Calculated properties

Formula; Space group; Case; Functional; Remark; Result
clean NiAl(110); -; "C atom (in a molecule with no bond to the surface; bonded to 3 H and C; one of 2 alike) of intact adsorbed Ru(EtCp)2, coverage 1.08 × 10¹⁴ cm⁻²"; r²SCAN ΔSCF on r²SCAN+rVV10 geometries; "not checked against measurements; the hole is probably overscreened in this small cell"; "core-level C 1s binding-energy shift (relative to C bonded to 3 H and C in gaseous Ru(EtCp)2, after adding the adsorbate-free surface's work function) -0.88 eV; final-state (screening) part of the C 1s shift (relative to C bonded to 3 H and C in gaseous Ru(EtCp)2, after adding the adsorbate-free surface's work function) -1.30 eV"
chromium–osmium neutral-atom pair in isolation; -; most stable electronic state found, E = 0 for the dissociated atoms; scalar-relativistic Hartree-Fock; "not checked against measurements; lacks spin-orbit coupling, which matters here"; "interaction energy ΔE_int at 1 Å 135.7 eV; interaction energy ΔE_int at 1.1 Å 82.81 eV; interaction energy ΔE_int at 1.2 Å 51.10 eV; interaction energy ΔE_int at 1.3 Å 32.10 eV; interaction energy ΔE_int at 1.4 Å 20.63 eV; interaction energy ΔE_int at 1.5 Å 14.02 eV"
4H-SiC; P63mc; C on Si's site next to a vacancy of Si, 4H polytype, charge -2, spin 1, on the hexagonal site of Si and the quasi-cubic site of Si, about C1 symmetry, nucleus: C with 3 Si at 1.80 to 1.81 Å, 3.39 Å from the atom with the most spin; r²SCAN on HSE06 geometries; in a test radical the isotropic part was over 25% off the all-electron value; "isotropic HFCC for ¹³C 43.0 MHz; ¹³C anisotropic hyperfine parameter b (A∥ = a + 2b) 14.6 MHz"
Mn5Si3-type Si3Y5; -; r2SCAN-optimized geometry; LAK + Boltzmann transport with a constant relaxation time; the same calculation in r2SCAN missed its lab check on Hall coefficients for a constant mean free path; "ordinary RH (B ∥ a, B → 0, 295 K) -17.9 ×10⁻¹⁰ m³/C; ordinary part of the weak-field Hall coefficient at 295 K for H//c (RH < 0 if electron-like) -26.5 ×10⁻¹⁰ m³/C; orientationally averaged weak-field ordinary Hall coefficient at 295 K -20.8 ×10⁻¹⁰ m³/C"
Cu; Fm-3m; cleavage through a sheet of Al on Cu sites in the (111) plane, 4.52 Al per nm² or 1 per 4 primitive cells of the plane, neutral cell, cut between atomic planes 2.06 Å apart; r2SCAN; -; unrelaxed W_sep at large separation 2.988 J/m^2
1L-SnTe in the SnS-type phase; -; paraelectric structure with the lattice parameters of the polar phase, at a biaxial strain of +2%; r²SCAN+rVV10; not checked against measurements; relative energy E_rel with the polar configuration as reference 47.11 meV per 4-atom cell
the first transition state in the aqueous cleavage of the Si-Ge bond of SiH3-GeH3 (a cluster model of SiGe) by HF; -; "3 further explicit waters, etchant at 1 mol/L, associative path; at this point: Si-F forms and 2 H transfers"; ωB97M-V/SMD//B3LYP-D4; -; "Si-Ge Wiberg bond order (bond to the leaving group) 0.80; IAO charge on the central Si atom 0.72 e; leaving Ge atom charge (IAO) 0.03 e; Wiberg bond index (WBI) for the incipient Si–F bond 0.31"
amorphous InGaZnO4; -; "Ga atom (bonded to 5 O; 3.77 Å from the defect) at an O vacancy (charge +2; the missing O was bonded to 1 Ga and 2 Zn; nearest metals Zn at 2.3 Å, Zn at 3.0 Å, Ga at 3.4 Å, Zn at 3.5 Å and Ga at 3.6 Å)"; r2SCAN; "not checked against measurements; a learned potential made the glass; includes a lasting rearrangement of the glass; without the cell's charged background, about 0.2 eV higher per unit of positive charge; with the core hole its sign may differ"; "initial-state gallium 1s core-electron binding energy minus its mean value in the film without defects 0.23 eV; initial-state ΔBE(Ga 1s) vs. the same atom without the defect 0.11 eV"
tetragonal ZrO2 in P42/nmc with Al at 6.25% of the cation sites, compensating O vacancies at 1.56% and non-compensating O vacancies at 1.56% of the O sites; -; cell and ions relaxed to zero stress, single Zr30Al2O62 SQS cell; HSE06; not checked against measurements; ⟨ε∞⟩ 4.80
gaseous Ta(NMe2)2⁺; -; singlet, cation of: bis(dimethylamido)tantalum; r²SCAN-D4//ωB97X-D3(BJ); a ground state's spin is unsure; singlet-to-triplet electronic energy change -0.04 eV
amorphous phase of In-Ga-Zn-O with 4:2:3 cation stoichiometry; -; "O atom (bonded to 3 In; 3.10 Å from the defect) at an O vacancy holding two H (charge 0; as two H on metals; the missing O was bonded to 3 In; nearest metals In at 1.9 Å, In at 2.2 Å, In at 2.3 Å, Zn at 2.9 Å and Zn at 3.2 Å)"; r2SCAN; "not checked against measurements; a learned potential made the glass; with the core hole its sign may differ"; "initial-state oxygen 1s core-electron binding energy minus its mean value in the film without defects -0.42 eV; initial-state ΔBE(O 1s) vs. the same atom without the defect 0.06 eV"
t-HfO2:Be (P42/nmc) with 3.12% Be on the cation sublattice and 1.56% charge-compensating V_O on the O sublattice; -; cell and ions relaxed to zero stress, single Hf31BeO63 SQS cell; r²SCAN+rVV10; "not checked against measurements; the tetragonal cell is distorted, and is tetragonal only on average"; calculated band gap (counting any defect levels) 4.94 eV
gas-phase dissociative electron attachment e⁻ + InCl(NMe2) → In(NMe2) + Cl⁻; -; -; PBE0-D3(BJ)//ωB97X-D3(BJ); not checked against measurements; thermochemical threshold Eth(0 K) -0.99 eV
a-Al2O3 with a surface OH coverage of 7.2 per nm²; -; reaction CF3C2H4SH → C3H4F3S* + H* (by S-H scission), surface cell area 1.11 nm²; r²SCAN+rVV10; "not checked against measurements; one patch of a glass that a learned potential made; the slab has a lower form"; energy of the adsorbed products relative to the separated reactants -0.61 eV
tetragonal niobium trialuminide (Al3Nb); I4/mmm, #139; Al monovacancy, Al3Ti-type structure; RPBE; the same calculation in r2SCAN missed its lab check on diffusion in compounds; "activation energy for migration within the ab plane 0.90 eV; activation enthalpy of diffusion perpendicular to c, ΔHf + ΔHm, at stoichiometry and 300 °C 2.65 eV; basal-plane migration barrier relative to the lowest metastable state on the path 0.49 eV; Em along c 1.17 eV; activation energy for diffusion along c (formation + migration), stoichiometric crystal at 300 °C 2.92 eV"
surface reaction Al(N(CH3)2)3I(ads) → Al(N(CH3)2)2I(ads) + N(CH3)2(ads) on Al3Sc(111) with mixed Al/Sc termination; -; -; r²SCAN+rVV10//rev-vdW-DF2; this method puts whole depositions too far uphill; ΔEr (each adsorbed species calculated separately) -0.12 eV
clean Mo(110); -; "Mo(CO)6 adsorbed on a full inhibitor layer of butanal (bound by butanal → C4H7O* + ½ H2; 5.9 per nm²), less one molecule per cell,, 1.54 nm² periodic slab, gas held at 10 Pa"; transition-state theory on optB88-vdW//r²SCAN+rVV10; "not checked against measurements; with estimated vibrations"; lg θeq for molecular adsorption at 250 °C, with no reactions considered -8.0
gaseous ZrF3(NH2); -; name: amidotrifluorozirconium; ωB97M-V//ωB97X-D3(BJ); -; "Zr 4d weight in the excess-electron MO of the relaxed anion 54 %; Zr 5s weight in the excess-electron MO of the relaxed anion 34 %; excess-electron orbital weight outside the occupied free-atom shells (relaxed anion) 6 %; rms radius of the anion orbital holding the extra electron after geometry relaxation 1.9 angstrom"
one Au adatom on free-standing monolayer 1H-MoS2 with a 21.8° pentagon-heptagon tilt boundary containing S-S bonds; -; initial adsorption site, periodic layer of 120 atoms per supercell; r²SCAN+rVV10; "the cell has a second, opposite boundary; the spin state depends on the k-mesh"; "ε_HOMO relative to E_vac on the atom's side -5.26 eV; LUMO level, with the atom-side vacuum level as zero -5.20 eV"
dissociative attachment process e + MoCl2I → Cl⁻ + MoClI in the gas phase; -; -; CCSD(T)//ωB97X-D3(BJ); not checked against measurements; thermochemical threshold Eth(0 K) 0.37 eV
carbon at the coincidence-lattice interface between Rh(111) and the N-terminated (000-1) face of wurtzite-structure AlN; -; 1 solute per 0.75 nm², 4:3 surface unit cell match, twist angle 30°, AlN strain -0.1% and -0.1%; r2SCAN; "this method missed its lab check; an idealized interface, with no sites tried inside the AlN"; "Rice-Wang strengthening energy per solute atom (positive = strengthening, negative = embrittling), solute remaining on the Rh surface -0.32 eV; change in work of separation per unit area (solute on the Rh fracture surface) -0.07 J/m^2"
gaseous GeH2; -; name: germylene; binary-encounter-Bethe (BEB) theory on Hartree-Fock orbitals with an ωB97M-V threshold; not checked against measurements; "total ionization cross section at an incident electron energy of 10 eV 0.135 Å²; total ionization cross section at an incident electron energy of 12 eV 0.655 Å²; total ionization cross section at an incident electron energy of 15 eV 1.68 Å²; total ionization cross section at an incident electron energy of 20 eV 2.93 Å²; total ionization cross section at an incident electron energy of 30 eV 4.39 Å²; total ionization cross section at an incident electron energy of 50 eV 5.03 Å²"
α-cristobalite SiO2(101) with 4.9 Q3 silanols (single Si-OH) per nm²; -; "reaction O-Zr(NMe2)3* + H → O-Zr(NMe2)2* + HNMe2 (ligand's removal by a hydrogen atom; following O-H* + Zr(NMe2)4 → O-Zr(NMe2)3* + HNMe2; the grafted Zr is bonded to one O and one OH of the surface), 1.63 nm² supercell"; transition-state theory on RPBE//r²SCAN+rVV10; "not checked against measurements; a lower path may exist; an electron probably moves on adsorption; the surface has already gained unpaired spins"; "log k (base 10, s⁻¹) referenced to the adsorbed state, T = 100 °C 6.2; log k (base 10, s⁻¹) referenced to the adsorbed state, T = 200 °C 7.5; log k (base 10, s⁻¹) referenced to the adsorbed state, T = 300 °C 8.5; log k (base 10, s⁻¹) referenced to the adsorbed state, T = 400 °C 9.1"
a free-standing (111) film of 5 cation layers cut from cubic (Fm-3m) HfO2; -; at -3% biaxial strain, bare, held to its symmetry; PBEsol on r²SCAN+rVV10 geometries; "not checked against measurements; keeps its phase only while its symmetry is held"; "surface energy γ (mean of both faces, relative to the equally strained crystal) 0.74 J/m^2; energy above the unstrained bulk P21/c phase 456.0 meV per cation; absolute value of the vacuum-level discontinuity across the film 0.00 eV"